Calculated properties

With r²SCAN+rVV10, we obtain for BaO-terminated BaZrO3(001) (cubic perovskite structure) with a CoAl(110) overlayer (remark: this method failed a lab check: a work of adhesion's change between two substrates) a work of separation W_sep of 0.770 J m-2, an adhesion work (no more than twice the surface energy of the metal) of 0.770 J m-2 and an angle of contact of 135 degrees.
With r²SCAN+rVV10, we obtain for the orthorhombic AuSn4(010)/hexagonal CdS(10-10) interface (remark: this method failed a lab check: work of separation) a work of separation W_sep of 0.614 J m-2.
With r²SCAN+rVV10, we obtain for the cubic ZnS(100)/cubic MgSe(100) interface a work of separation W_sep of 0.924 J m-2, a shortest nearest-neighbor distance across the interface of 2.64 Å and an interface dipole Δ of 0.688 eV.
Calculations on Fm-3m Al(100) on Pnnm PtO2(110) with r²SCAN+rVV10 (remark: this method failed a lab check: work of separation) yield a work of separation W_sep of 4.12 J m-2.
With r²SCAN+rVV10, we obtain for the γ-Mg2GeO4(111)/cuprite Cu2O(111) interface a work of separation W_sep of 2.14 J m-2, a shortest nearest-neighbor distance across the interface of 1.78 Å and an interface dipole Δ of 0.884 eV.
Calculations on the trigonal SrZn2As2(10-11)/wurtzite-stannite Cu2HgSiSe4(010) interface with r²SCAN+rVV10 yield a work of separation W_sep of 0.473 J m-2, a shortest nearest-neighbor distance across the interface of 2.32 Å and an interface dipole Δ of -0.395 eV.
With r²SCAN+rVV10, we obtain for P-3m1 La2O3(0001) on R-3m KErTe2(0001) a work of separation W_sep of 0.217 J m-2, a shortest nearest-neighbor distance across the interface of 2.88 Å and an interface dipole Δ of 0.181 eV.
Calculations on Pnma CaTiO3(100) on P21/c Sr2B2O5(001) with r²SCAN+rVV10 yield a work of separation W_sep of 1.32 J m-2, a shortest nearest-neighbor distance across the interface of 2.09 Å and an interface dipole Δ of 1.89 eV.
Calculations on F-43m ZnS(110) on R-3 Y6WO12(01-12) with r²SCAN+rVV10 yield a work of separation W_sep of 1.43 J m-2, a shortest nearest-neighbor distance across the interface of 1.96 Å and an interface dipole Δ of 3.24 eV.
Calculations on the rhombohedral BaGeF6(11-20)/rhombohedral KLaTe2(01-12) interface, fit 2 with r²SCAN+rVV10 yield a work of separation W_sep of 0.253 J m-2, a shortest nearest-neighbor distance across the interface of 2.58 Å and an interface dipole Δ of -0.733 eV.
With r²SCAN+rVV10, we obtain for Im-3m Na(110) on P63/mmc Pr(0001) a work of separation W_sep of 0.936 J m-2, a shortest nearest-neighbor distance across the interface of 3.52 Å and a contact potential Vc of -0.407 eV.
Calculations on the cubic ZrO2(110)/tetragonal SrMoO4(101) interface with r²SCAN+rVV10 yield a work of separation W_sep of 1.18 J m-2, a shortest nearest-neighbor distance across the interface of 2.24 Å and an interface dipole Δ of 0.874 eV.
Calculations on the cubic PbTe(100)/rhombohedral TlSbTe2(10-14) interface with r²SCAN+rVV10 yield a work of separation W_sep of 0.646 J m-2, a shortest nearest-neighbor distance across the interface of 3.17 Å and an interface dipole Δ of -0.0339 eV.
With r²SCAN+rVV10, we obtain for the tetragonal Th2N2Te(101)/cubic NaCl(100) interface, fit 2 a work of separation W_sep of 0.605 J m-2, a shortest nearest-neighbor distance across the interface of 2.40 Å and an interface dipole Δ of -0.761 eV.
With r²SCAN+rVV10, we obtain for the cubic RbAu(110)/monoclinic Ga2O3(100) interface a work of separation W_sep of 0.757 J m-2, a shortest nearest-neighbor distance across the interface of 2.64 Å and an interface dipole Δ of -1.47 eV.
With r²SCAN+rVV10, we obtain for Pnma Pt2Ge3(201) on Fm-3m Cu(110), fit 4 a work of separation W_sep of 2.75 J m-2, a shortest nearest-neighbor distance across the interface of 2.24 Å and a contact potential Vc of 0.313 eV.
With r²SCAN+rVV10, we obtain for P4/nmm LaCuOS(001) on Pnma Sr2Sn(001) a work of separation W_sep of 1.87 J m-2, a shortest nearest-neighbor distance across the interface of 2.47 Å and an interface dipole Δ of 1.95 eV.
Calculations on the tetragonal TiAl(101)/M-GdNbO4(22-1) interface with r²SCAN+rVV10 (remark: this method failed a lab check: work of separation) yield a work of separation W_sep of 1.81 J m-2.
With r²SCAN+rVV10, we obtain for the monoclinic CuAl(001)/cubic perovskite RbGeI3(110) interface (remark: this method failed a lab check: work of separation) a work of separation W_sep of 0.737 J m-2.
With r²SCAN+rVV10, we obtain for F-43m ScPtSb(110) on Fd-3m Ge(110), fit 2 a work of separation W_sep of 1.73 J m-2, a shortest nearest-neighbor distance across the interface of 2.56 Å and an interface dipole Δ of -0.587 eV.
Calculations on the orthorhombic ScAlN2(010) [wurtzite (10-10)]/ε-GaSe(0001) interface with r²SCAN+rVV10 yield a work of separation W_sep of 0.572 J m-2, a shortest nearest-neighbor distance across the interface of 3.13 Å and an interface dipole Δ of -0.280 eV.
Calculations on the hexagonal YGa2(10-11)/orthorhombic Cu3Sn(001) interface with r²SCAN+rVV10 yield a work of separation W_sep of 2.05 J m-2, a shortest nearest-neighbor distance across the interface of 2.37 Å and a contact potential Vc of -0.465 eV.
Calculations on I4/mmm Sr2TiO4(001) on Fm-3m PbS(100) with r²SCAN+rVV10 yield a work of separation W_sep of 0.604 J m-2, a shortest nearest-neighbor distance across the interface of 2.25 Å and an interface dipole Δ of -1.37 eV.
With r²SCAN+rVV10, we obtain for I4/mmm In(101) on Im-3m Ir3Ge7(110) a work of separation W_sep of 1.83 J m-2, a shortest nearest-neighbor distance across the interface of 2.68 Å and a contact potential Vc of -0.785 eV.